Task: estimate the r2SCAN result for migration of the phosphorus interstitial in NTa (P-62m, no. 189) (P substitutional on a N site by kick-out in the ground state, highest saddle of [001] migration, P coordinated by 5 Ta + 5 N, host N atoms off their lattice sites).
Answer: shortest P-Ta distance 2.25 Å, shortest P-N distance 2.71 Å and distance of P from the nearest ideal N site (a vacated one) 0.13 Å